Calculated properties

r2SCAN+rVV10 with HSE06 band edges run on Pt(110)/ML WSi2N4 contact (remark: this method failed a lab check: a barrier's change between two contacts, against spectra) finished: barrier height Φ_Bn = 1.05 eV, barrier height Φ_Bp = 1.65 eV